DFT-r2SCAN run on TaMoN (P4/nmm, no. 129), Sb_Mo, doped with 12.5% antimony finished: average DOS within approximately ±0.4 eV of the Fermi level = 0.265 states/eV per atom